With DFT-PBEsol, we obtain for PbSi2Ge3 [P3m1, No. 156] (at the lattice parameters of SnSi2Ge3) a density of states N(E) averaged over approximately E_F ± 0.4 eV of 0.210 states/eV per atom.

With BEEF-vdW, we obtain for ScNaSe2 [P-3m1, No. 164] a computed band gap E_g of 1.36 eV.

Calculations on Au2CaP4 [I4/mmm, No. 139] with AM05 yield a density of states N(E) averaged over approximately E_F ± 0.2 eV of 0.354 states/eV per atom.

Calculations on Hg3S2Se [R3m] with DFT-r2SCAN (remark: without LO-TO splitting) yield a maximum zone-center phonon frequency (no LO-TO splitting) of 274 cm⁻¹.

With HSEsol, we obtain for NbRuIrCu [Pmmm] a density of states N(E) averaged over approximately E_F ± 0.2 eV of 0.643 states/eV per atom, a mean carrier speed at the Fermi energy of 3.863 10⁵ m/s, a Hill shear modulus of 118.3 GPa, a polycrystalline Young's modulus (Hill) of 312.1 GPa, a ν_VRH of 0.319 and a polycrystalline P-wave velocity of 5.717 km/s.

With DFT-HSE06, we obtain for Zn2TiSnO6 [R3] a lowest zone-centre optic mode frequency (negative when imaginary) of 100.2 cm⁻¹.

When unstrained BiVO4 (phase not stated) is measured, the refractive index is 2.45 (at 670 nm, mean index). Calculations on tetragonal zircon BiVO4 [I41/amd] (-0.8% biaxial strain in the (001) plane) with DFT-PBEsol yield a lowest zone-centre optic mode frequency (negative when imaginary) of 56.91 cm⁻¹, an average electronic part of the relative permittivity of 5.868, a long-wavelength refractive index n_∞ averaged over polarisation directions of 2.422 and an optical birefringence (extraordinary minus ordinary) of 0.362.

Calculations on Zn2CdMg2Se5 [R3m, No. 160] (+1.5% biaxial strain parallel to (0001), zero out-of-plane strain) with DD-r2SCANH yield a computed band gap E_g of 2.70 eV.

Calculations on Mg4CsPAs2 [P4/mmm, No. 123] ((100) biaxial strain, ε = +1%) with DFT (LDA) yield a computed smallest direct gap of 1.167 eV.

With Stillinger-Weber (force field), we obtain for CdZn3Hg2S5Se [Cm] (+3.6% biaxial strain in the (001) plane, other dimensions held) (remark: without LO-TO splitting) a maximum zone-center phonon frequency (no LO-TO splitting) of 416 cm⁻¹.

When TiBaO3 (tetragonal, P4mm) is measured, the smallest direct gap is 3.05 eV (single crystal, 298 K, from k^2 extrapolation, optical absorption edge). With evGW0@r2SCAN, we obtain for TiBaO3 [C2221, No. 20] a computed smallest direct gap of 4.076 eV.

With MS-B86bl, we obtain for Ga2B5N6P [R3m, No. 160] a formation enthalpy of -0.36 eV per atom.